crystal, case, theory, remark, mean polar angle of the tail axes w.r.t. the surface normal [°]
bare monoclinic HfO2(-111), "ordered monolayer of the carboxylic acid C9H18O2 (R-COOH → RCOO* + H*, R = octyl, H* on a surface anion), 4.58 molecules per nm², 2 per cell", rev-vdW-DF2, this kind of calculation missed its lab check; such tilts were far too large, 43.5
bare W(110), "ordered monolayer of the sulfonic acid C6H6O3S (R-SO3H → RSO3* + ½ H2, R = phenyl), 4.72 molecules per nm², 2 per cell", rev-vdW-DF2, this kind of calculation missed its lab check; such tilts were far too large, 1
bare α-Al2O3(0001), "ordered monolayer of the sulfonic acid C12H26O3S (R-SO3H → RSO3* + H*, R = dodecyl, H* on a surface anion), 3.41 molecules per nm², 2 per cell", rev-vdW-DF2, this kind of calculation missed its lab check; such tilts were far too large, 51.5
bare Rh(111) surface, "ordered monolayer of the thiol C18H38S (R-SH → RS* + ½ H2, R = octadecyl), 4.6 molecules/nm², 2 per cell", rev-vdW-DF2, this kind of calculation missed its lab check; such tilts were far too large, 36
bare Mo(110) surface, "ordered monolayer of the alkyne C10H18 (R-C≡CH → RCC* + ½ H2, R = octyl), 4.09 molecules/nm², 2 per cell", rev-vdW-DF2, this kind of calculation missed its lab check; such tilts were far too large, 41.5
clean Cu2O(111) surface, "ordered monolayer of the carboxylic acid C11H5F17O2 (R-COOH → RCOO* + H*, R = 1H,1H,2H,2H-perfluorodecyl, H* on a surface anion), 2.15 molecules/nm², 2 per cell", rev-vdW-DF2, "this kind of calculation missed its lab check; such tilts were far too large; a non-stoichiometric surface may be more stable; protons moved, so the layer isn't quite the equation's product; includes a rearrangement of the surface", 60.5
bare Cu(100) surface, "ordered monolayer of the phosphonic acid C12H11O3P (R-PO(OH)2 → RPO3H* + ½ H2, R = biphenyl-4-yl), 5.26 molecules/nm², 2 per cell", rev-vdW-DF2, "this kind of calculation missed its lab check; such tilts were far too large; a proton has passed between the heads, so the equation gives their average form", 2.5
bare Ru(0001) surface, "ordered monolayer of the sulfonic acid C18H38O3S (R-SO3H → RSO3* + ½ H2, R = octadecyl), 4.54 molecules/nm², 2 per cell", rev-vdW-DF2, this kind of calculation missed its lab check; such tilts were far too large, 39.5
bare Ag(111) surface, "ordered monolayer of the carboxylic acid C19H38O2 (R-COOH → RCOO* + ½ H2, R = octadecyl), 5.56 molecules/nm², 2 per cell", rev-vdW-DF2, this kind of calculation missed its lab check; such tilts were far too large, 24.5
bare rutile SnO2(110), "ordered monolayer of the phosphonic acid C18H39O3P (R-PO(OH)2 → RPO3H* + H*, R = octadecyl, H* on a surface anion), 4.66 molecules/nm², 2 per cell", rev-vdW-DF2, "this kind of calculation missed its lab check; sensitive to the slab's thickness; such tilts were far too large; not every molecule is bonded to the surface; protons moved, so the layer isn't quite the equation's product", 37.5
bare anatase TiO2(101), "ordered monolayer of the carboxylic acid C13H26O2 (R-COOH → RCOO* + H*, R = dodecyl, H* on a surface anion), 3.45 molecules per nm², 2 per cell", rev-vdW-DF2, this kind of calculation missed its lab check; such tilts were far too large, 52.5
bare GaN(10-10), "ordered monolayer of the thiol C8H18S (R-SH → RS* + H*, R = octyl, H* on a surface anion), 2.43 molecules per nm², 2 per cell", rev-vdW-DF2, this kind of calculation missed its lab check; such tilts were far too large, 64
Si(111) with a full monolayer of atomic H in atop positions, "ordered monolayer of the alkene C20H40 (Si-H* + R-CH=CH2 → Si-CH2CH2R*, R = octadecyl), 3.91 molecules/nm², 2 per cell", rev-vdW-DF2, this kind of calculation missed its lab check; such tilts were far too large, 50
bare TiN(100), "ordered monolayer of the phosphonic acid C8H19O3P (R-PO(OH)2 → RPO3H* + ½ H2, R = octyl), 3.2 molecules per nm², 2 per cell", rev-vdW-DF2, this kind of calculation missed its lab check; such tilts were far too large, 56.5
bare monoclinic WO3(001), "ordered monolayer of the sulfonic acid C4H10O3S (R-SO3H → RSO3* + H*, R = butyl, H* on a surface anion), 3.69 molecules per nm², 2 per cell", rev-vdW-DF2, "this kind of calculation missed its lab check; such tilts were far too large; protons moved, so the layer isn't quite the equation's product", 41
(0001) face of α-quartz (SiO2) carrying 9.7 geminal silanol groups per square nanometre, "ordered monolayer of the aminosilane C16H34F3NSi (O-H* + R-SiMe2(NMe2) → O-SiMe2R* + HNMe2, R = 12,12,12-trifluorododecyl), 3.25 molecules/nm², 2 per cell", rev-vdW-DF2, this kind of calculation missed its lab check; such tilts were far too large, 51